When La2O2Te (P-3m1, no. 164) is calculated with r²SCAN, the density is 6.41 g/cm³ and the cohesive energy is 6.35 eV/atom.

We ran HSE06 on N2RaTi (I-42d, no. 122) and found that its calculated least direct gap is 2.69 eV and its calculated band gap with spin-orbit coupling is 2.55 eV.

We ran r²SCAN on Zn6Ga2O9 (P-31m) and found that its volume is 10 Å³/atom.

When F4OU (Cmc2_1, no. 36) is calculated with HSE06+D3, the calculated least direct gap is 4.40 eV, the calculated band gap with spin-orbit coupling is 3.91 eV, the density is 5.37 g/cm³ and the energy above competing phases is 132 meV/atom.

We ran r2SCAN+rVV10 on the Mg3SiTe (10-10) surface (P6_3mc, no. 186) and found that its surface energy is 0.7 J/m2.

We ran r²SCAN on the CaCu2Sn (100) surface (Fm-3m, no. 225) and found that its surface energy is 0.8 J/m2.

We ran HSE06 on Ag3As2Cs7I6Rb2 (R-3m, no. 166) and found that its calculated band gap is 2.3 eV.

When ordered Ga0.75Al0.25Sb (P-43m, no. 215) is calculated with DD-RSH-CAM with spin-orbit coupling, the calculated band gap is 0.9 eV.